## initially clean α-MoO3(010) surface after adsorption of 10.8 HCl molecules per nm², 1.29 nm² slab cell
rev-vdW-DF2//r²SCAN+rVV10 results
remark: a rebuilt layer, which a real surface needn't reach; the slab may be too thin
shift of the vacuum level from the unmodified surface, relative to the potential deep in the slab: -0.60 eV

## 4H-SiC(11-20), clean before adsorbing 1.9 F nm⁻², 1.07 nm² slab cell
RPBE//r²SCAN+rVV10 results
remark: r2SCAN+rVV10 missed its lab check on level shifts
shift of the vacuum level from the unmodified surface, relative to the potential deep in the slab: 0.35 eV

## diamond(100)-(2×1), with one H on each dimer atom, after replacing 4.0 H per nm² by Cl, 1.01 nm² cell
HSE06//r²SCAN+rVV10 results
remark: r2SCAN+rVV10 missed its lab check on level shifts
shift of the vacuum level from the unmodified surface, relative to the potential deep in the slab: 1.46 eV

## tetragonal SrTiO3(001) in a reconstructed, hydroxylated SrO-terminated form with OH shared between two Sr and lattice OH, after Br substitution of 5.0 OH nm⁻², 1.21 nm² slab cell
r²SCAN+rVV10 results
remark: a rebuilt layer, which a real surface needn't reach
shift of the vacuum level from the unmodified surface, relative to the potential deep in the slab: 2.30 eV

## H-passivated Ge(111) slab, one H per top Ge atom, with 1.6 HCl per square nanometre adsorbed on it, 1.25 nm² slab cell
rev-vdW-DF2//r²SCAN+rVV10 results
remark: a rebuilt layer, which a real surface needn't reach; r2SCAN+rVV10 missed its lab check on level shifts
shift of the vacuum level from the unmodified surface, relative to the potential deep in the slab: 0.70 eV

## originally adsorbate-free Si(100) with buckled dimer rows in p(2×2) order, with 6.8 I nm⁻² added by adsorption, 1.18 nm² slab cell
RPBE//r²SCAN+rVV10 results
remark: r2SCAN+rVV10 missed its lab check on level shifts
shift of the vacuum level from the unmodified surface, relative to the potential deep in the slab: 0.07 eV

## initially bare Si0.5Ge0.5(100), with buckled dimers (p(2×2)), after adsorbing 6.5 O per nm², 1.23 nm² cell
r²SCAN+rVV10 results
remark: a rebuilt layer, which a real surface needn't reach; one random arrangement of the alloy; this method missed its lab check on level shifts
shift of the vacuum level from the unmodified surface, relative to the potential deep in the slab: -0.44 eV

## hydroxylated α-Al2O3(1-102), with 4.1 terminal OH and 4.1 bridging OH per nm², after adsorbing 6.6 HF per nm², 1.22 nm² slab cell
HSE06//r²SCAN+rVV10 results
remark: a rebuilt layer, which a real surface needn't reach; the starting surface has a lower form
shift of the vacuum level from the unmodified surface, relative to the potential deep in the slab: 0.25 eV